Calculated properties

* Al6P3AsSb2 (space group P3m1), +0.5% strain applied along the [0001] axis: DFT (PBEsol) cell volume per atom 24 Å³/atom